First-principles data

SrMgNiGa [R3m]
functional: HSE06 hybrid DFT
density of electronic states g(E) within roughly 0.4 eV on either side of the Fermi level: 0.482 states/eV per atom

triclinic TiMo3Se5Te3 [P1, triclinic]
functional: rVV10
density of electronic states g(E) within roughly 0.4 eV on either side of the Fermi level: 0.409 states/eV per atom

monoclinic ordered Ga0.5Al0.5As [Cm, monoclinic], neutral arsenic-on-gallium antisite defect (AsGa), supercell size: 40 atoms
functional: HISS
density of electronic states g(E) within roughly 0.4 eV on either side of the Fermi level: 0.265 states/eV per atom

cubic Ba2Au [Fd-3m, cubic]
functional: r2SCAN meta-GGA
density of electronic states g(E) within roughly 0.4 eV on either side of the Fermi level: 0.885 states/eV per atom

rhombohedral Ti8CN4 [R-3m, rhombohedral], substitutional manganese on the titanium site (MnTi) (3-fold site), 1 in every 16 substituted
functional: r2SCAN meta-GGA
density of electronic states g(E) within roughly 0.4 eV on either side of the Fermi level: 0.500 states/eV per atom
electron spin polarization in an energy window around EF: -2.68 %
total spin magnetic moment of the cell: 3.094 μ_B
largest local magnetic moment (spin contribution): 3.387 μ_B

orthorhombic Nb6Mo5Ge [Immm, orthorhombic]
functional: HSE06 hybrid DFT
density of electronic states g(E) within roughly 0.4 eV on either side of the Fermi level: 0.475 states/eV per atom

trigonal InAl5P4Sb2 [P3m1, trigonal], substitutional tellurium on the antimony site (TeSb) (next to 1 Al and 3 In), 1 in every 6 substituted
functional: HSE06 hybrid DFT
density of electronic states g(E) within roughly 0.4 eV on either side of the Fermi level: 0.163 states/eV per atom

In3S4 [I41/amd]
functional: HSE06 hybrid DFT
density of electronic states g(E) within roughly 0.4 eV on either side of the Fermi level: 0.300 states/eV per atom

B2 PdCu [Pm-3m]
functional: r²SCAN+SOC
remark: doubtful: the average over energy may be far from the value at the Fermi level itself, and can even change the other way
density of electronic states g(E) within roughly 0.4 eV on either side of the Fermi level: 0.965 states/eV per atom

orthorhombic As [Imma, orthorhombic]
functional: DFT-LDA
density of electronic states g(E) within roughly 0.4 eV on either side of the Fermi level: 0.117 states/eV per atom

trigonal VTaNbC3 [P3m1, trigonal]
functional: DFT (PBEsol)
density of electronic states g(E) within roughly 0.4 eV on either side of the Fermi level: 0.414 states/eV per atom

tetragonal Pt4Cu3Sn [I4/mmm, tetragonal], neutral interstitial nitrogen atom (N_i), supercell size: 32 atoms
functional: r²SCAN+D3(BJ)-ATM
density of electronic states g(E) within roughly 0.4 eV on either side of the Fermi level: 0.373 states/eV per atom

tetragonal HfCuSn [P4/nmm, tetragonal], substitutional zirconium on the hafnium site (ZrHf), 1 in every 8 substituted
functional: vdW-DF-C09
density of electronic states g(E) within roughly 0.4 eV on either side of the Fermi level: 0.423 states/eV per atom

L12 Ni3Ge [Pm-3m], As substituting for Ge, 12.5% As
functional: DFT (PBEsol)
remark: doubtful: the average over energy may be far from the value at the Fermi level itself, and can even change the other way
density of electronic states g(E) within roughly 0.4 eV on either side of the Fermi level: 0.634 states/eV per atom

Mg6CrMnO8 [P4/mmm]
functional: r2SCAN meta-GGA
density of electronic states g(E) within roughly 0.4 eV on either side of the Fermi level: 0.092 states/eV per atom
electron spin polarization in an energy window around EF: 19.06 %
largest local magnetic moment (spin contribution): 4.317 μ_B

monoclinic La2AuSi2 [C2/m, monoclinic]
functional: WC
density of electronic states g(E) within roughly 0.4 eV on either side of the Fermi level: 0.699 states/eV per atom

V4C2Si [Cmcm], Sb substituting for Si, 1 in 6
functional: SG4
density of electronic states g(E) within roughly 0.4 eV on either side of the Fermi level: 0.641 states/eV per atom

orthorhombic Ti3Ir2NiGaSi2 [Amm2, orthorhombic]
functional: r²SCAN+rVV10
density of electronic states g(E) within roughly 0.4 eV on either side of the Fermi level: 0.595 states/eV per atom
mixing energy relative to Ti3Ir2NiGa3 and Ti3Ir2NiSi3 in the P-62m structure: -12.29 meV atom⁻¹

TiAl3-type Pd3In [I4/mmm, tetragonal], substitutional silver on the palladium site (AgPd) (site 1 of 2), 1 in every 24 substituted
functional: r2SCAN meta-GGA
density of electronic states g(E) within roughly 0.4 eV on either side of the Fermi level: 0.419 states/eV per atom

hexagonal Rh3Pt [P63/mmc, hexagonal], neutral vacancy on the platinum sublattice (VPt), supercell size: 24 atoms
functional: HSE06 hybrid DFT
density of electronic states g(E) within roughly 0.4 eV on either side of the Fermi level: 1.262 states/eV per atom

cubic LaScAgGa [F-43m, cubic], neutral vacancy on the silver sublattice (VAg), supercell size: 32 atoms
functional: BLYP
density of electronic states g(E) within roughly 0.4 eV on either side of the Fermi level: 1.004 states/eV per atom

cubic ZrBi [P213, cubic]
functional: r2SCAN meta-GGA
density of electronic states g(E) within roughly 0.4 eV on either side of the Fermi level: 0.465 states/eV per atom

tetragonal ScPdAg [I4mm, tetragonal], substitutional cobalt on the palladium site (CoPd), 1 in every 9 substituted
functional: HSE06 hybrid DFT
density of electronic states g(E) within roughly 0.4 eV on either side of the Fermi level: 0.444 states/eV per atom
electron spin polarization in an energy window around EF: -0.19 %
total spin magnetic moment of the cell: 1.523 μ_B
largest local magnetic moment (spin contribution): 2.000 μ_B

CrSb3S8 [R-3m], neutral F interstitial, 24-atom cell
functional: TM
density of electronic states g(E) within roughly 0.4 eV on either side of the Fermi level: 0.280 states/eV per atom
electron spin polarization in an energy window around EF: -6.14 %
total spin magnetic moment of the cell: 2.685 μ_B
largest local magnetic moment (spin contribution): 2.299 μ_B